With r2SCAN, we obtain for CsKMgSe₂ in P4̄m2 (P = 3 GPa) a CBM effective mass of 0.43 m₀.
Calculations on SnGe₄SiN₈ in R3m with PBE yield a CBM effective mass of 0.15 m₀.
Calculations on GdFeO3-type barium zirconium sulfide (+1.5% isotropic strain within the (010) plane) with PBEsol yield a CBM effective mass of 0.29 m₀.
Calculations on Zn₂HgTe₃ in Imm2 with PBE (remark: doubtful: the gap is so narrow that the bands may be inverted) yield a CBM effective mass of 0.03 m₀.
With PBEsol, we obtain for Na2SbNO6 in R32 (remark: doubtful) a CBM effective mass of 0.80 m₀.
Calculations on Ti₂Pt₂GeSi in R3m with optB88-vdW yield a CBM effective mass of 0.54 m₀.
Calculations on BeZnSeTe in P3m1 (ε_biax = +3% in the (0001) plane, all other strains zero) with RPBE yield a CBM effective mass of 0.21 m₀.
Calculations on defect chalcopyrite mercury thiogallate in I4̄ (uniaxial [001] strain of +2%) with SCAN yield a CBM effective mass of 0.21 m₀.